| compound | symmetry | system | method | remark | result |
|---|---|---|---|---|---|
| Au3Pd12Mo | P4/mmm | - | r²SCAN | - | electronic DOS in a window of about ±0.4 eV centered on the Fermi energy 1.014 states/eV per atom |
| Zn11Ca2Ba | Immm | - | r²SCAN | - | electronic DOS in a window of about ±0.4 eV centered on the Fermi energy 0.329 states/eV per atom; polycrystalline shear modulus in the Voigt-Reuss-Hill approximation 26.42 GPa; modulus of elasticity (Hill average) 68.80 GPa; highest phonon frequency at q = 0 for the cell used in the calculation 225.5 1/cm; ν (Hill average) 0.302; longitudinal acoustic velocity (polycrystalline average) 3.983 km s⁻¹ |
| SnGaIr2Ba | P4/nmm | Sn(Ir) (q = 0) center (4-fold site), 30 atoms per supercell | r2SCAN+SOC | - | electronic DOS in a window of about ±0.4 eV centered on the Fermi energy 0.536 states/eV per atom |
| Ni3CoFe6 | P4mm | Ag(Fe) center (site 1 of 6), 16.7% Ag substitution | rev-vdW-DF2 | doubtful: the cells may differ in a second way, such as a distortion that only some of them made, so their differences needn't come from the stated change | electronic DOS in a window of about ±0.4 eV centered on the Fermi energy 1.021 states/eV per atom; spin polarisation in the vicinity of the Fermi level -61.31 % |
| cubic SnNb3 | - | - | HSE | - | electronic DOS in a window of about ±0.4 eV centered on the Fermi energy 0.949 states/eV per atom |
| quaternary Heusler GaCoFeCr | - | - | GGA-PBEsol | - | electronic DOS in a window of about ±0.4 eV centered on the Fermi energy 1.001 states/eV per atom; spin polarisation in the vicinity of the Fermi level 77.21 %; maximum spin magnetic moment on a single atom 1.448 μ_B |
| Al10Mn3 | P63/mmc | Ag(Mn) center, 1 out of 6 | DFT-LDA | - | electronic DOS in a window of about ±0.4 eV centered on the Fermi energy 0.549 states/eV per atom; spin polarisation in the vicinity of the Fermi level -0.69 %; net spin magnetic moment per cell 2.507 μ_B; maximum spin magnetic moment on a single atom 0.662 μ_B |
| MoTiW2Te8 | P1 | Vac(W) (q = 0) center, 24 atoms per supercell | r2SCAN+rVV10 | - | electronic DOS in a window of about ±0.4 eV centered on the Fermi energy 0.637 states/eV per atom |
| Pd4MgCa2Sb3 | P-4m2 | Ca(Sb) (q = 0) center (5-fold site), 30 atoms per supercell | GGA-PBEsol | - | electronic DOS in a window of about ±0.4 eV centered on the Fermi energy 0.412 states/eV per atom |
| Pt2TaSSe5 | Cm | Vac(Ta) (q = 0) center, 36 atoms per supercell | BEEF-vdW | - | electronic DOS in a window of about ±0.4 eV centered on the Fermi energy 0.232 states/eV per atom |
| Zr3S | P1 | neutral Ar interstitial, 32-atom cell | GGA-PBEsol | - | electronic DOS in a window of about ±0.4 eV centered on the Fermi energy 0.776 states/eV per atom |
| TaGeTe4 | Cmc21 | - | r2SCAN-L | - | electronic DOS in a window of about ±0.4 eV centered on the Fermi energy 0.394 states/eV per atom |
| ZrScP2 | R-3m | - | r²SCAN | - | electronic DOS in a window of about ±0.4 eV centered on the Fermi energy 0.353 states/eV per atom |
| CrNiGe | Cmcm | - | DFT-LDA | - | electronic DOS in a window of about ±0.4 eV centered on the Fermi energy 0.659 states/eV per atom; maximum spin magnetic moment on a single atom 2.595 μ_B |
| TiTa2Nb5C4 | P3m1 | Sc substituting for Ti, 1 in 4 | GGA-PBEsol | - | electronic DOS in a window of about ±0.4 eV centered on the Fermi energy 0.576 states/eV per atom |
| InGa3N2As2 | Cmm2 | - | r2SCAN+SOC | - | electronic DOS in a window of about ±0.4 eV centered on the Fermi energy 0.107 states/eV per atom |